Calculated properties

Compound & Symmetry & System & Functional & Remark & Result \\
\hline
wurtzite aluminum nitride & P6$_{3}$mc, no. 186 & Sc–vacancy defect pair (Sc$_{Al}$–V$_{Al}$), charge 0, spin 3/2, about Cs symmetry, nucleus: N with 3 Al at 1.88 to 1.91 Å, 3.5 Å from the atom with the most spin & DD-PBE0 on HSE06 geometries & - & a$_{iso}$(¹⁴N) 9.96 MHz; ¹⁴N dipolar HFCC A$_{dip}$ (A∥ = A$_{iso}$ + 2A_dip) 11.0 MHz; ¹⁴N quadrupole coupling constant e²qQ/h 4.65 MHz; ∫(ρ↑ − ρ↓) dV over the atom's Voronoi cell 0.722 electrons \\
beta-silicon nitride & - & Pd substitutional on Si (Pd$_{Si}$), charge 0, spin 1, about C1 symmetry, nucleus: N with 2 Si at 1.68 to 1.69 Å and 1 Pd at 2.05 Å, 2.05 Å from the atom with the most spin & DD-PBE0 on HSE06 geometries & the ground state is unsure & a$_{iso}$(¹⁴N) 21.6 MHz; ¹⁴N dipolar HFCC A$_{dip}$ (A∥ = A$_{iso}$ + 2A_dip) 6.81 MHz; ¹⁴N quadrupole coupling constant e²qQ/h -2.56 MHz; ∫(ρ↑ − ρ↓) dV over the atom's Voronoi cell 0.309 electrons \\
h-boron nitride & - & O–O defect pair (O$_{N}$–O$_{N}$), at the measured lattice, charge -1, spin 1/2, about C1 symmetry, nucleus: N with 3 B at 1.40 to 1.45 Å, 2.39 Å from the atom with the most spin & r2SCAN on HSE06 geometries & in a test radical the isotropic part was over 25% off the all-electron value & a$_{iso}$(¹⁴N) 2.46 MHz; ¹⁴N dipolar HFCC A$_{dip}$ (A∥ = A$_{iso}$ + 2A_dip) 1.46 MHz \\
wurtzite gallium nitride & - & W substitutional on Ga (W$_{Ga}$), charge +1, spin 1, about C3v symmetry, nucleus: N with 3 Ga at 1.98 Å and 1 W at 2.03 Å, 2.03 Å from the atom with the most spin & r2SCAN on HSE06 geometries & in a test radical the isotropic part was over 25% off the all-electron value & a$_{iso}$(¹⁴N) 0.06 MHz; ¹⁴N dipolar HFCC A$_{dip}$ (A∥ = A$_{iso}$ + 2A_dip) -0.95 MHz \\
sinoite (disilicon dinitride oxide) & - & Bi substitutional on Si (Bi$_{Si}$), charge 0, spin 1/2, about C1 symmetry, nucleus: N with 2 Si at 1.70 to 1.71 Å and 1 Bi at 2.10 Å, 3.35 Å from the atom with the most spin & r2SCAN on HSE06 geometries & in a test radical the isotropic part was over 25% off the all-electron value & a$_{iso}$(¹⁴N) 20.6 MHz; ¹⁴N dipolar HFCC A$_{dip}$ (A∥ = A$_{iso}$ + 2A_dip) 4.86 MHz \\